DFT results

| Formula | Space group | Case | Method | Remark | ⁶⁹Ga isotropic hyperfine coupling [MHz] | Axial hyperfine coupling constant b of ⁶⁹Ga (with A∥ = a + 2b) [MHz] |
|---|---|---|---|---|---|---|
| wurtzite gallium nitride | - | Zn_Ga–V_N, charge +1, spin 1/2, about Cs symmetry, nucleus: Ga with 4 N at 1.93 to 2.00 Å, 5.28 Å from the atom with the most spin, mean of 2 alike | DD-PBE0 on HSE06 geometries | this charge is never the stable one; rough, as it's sensitive to the k-mesh; the isotropic part lacks core polarization | 20.5 | 1.70 |
| beta-Ga2O3 | C2/m | Ge on Ga's site next to N on O's site, charge +1, spin 1/2, on the Ga site with 4 O at a mean 1.84 Å and the O site with 3 Ga at a mean 1.87 Å, about C1 symmetry, nucleus: Ga with 4 O at 1.83 to 1.86 Å, 3.42 Å from the atom with the most spin | PBEsol on HSE06 geometries | the isotropic part lacks core polarization | -10.9 | 0.48 |